{"formula": "Hf2ZnO5", "sg": "Cmcm", "xc": "DFT (PBEsol)", "average volume per atom [Å^3/atom]": 13.2}